Crystal & Symmetry & Case & Theory & E$_{surf}$ [J/m²] \\
\hline
hexagonal AlCuNiZr & P-6m2 & (11-20) face, 4.1 Å film & GGA-PBEsol & 2.02 \\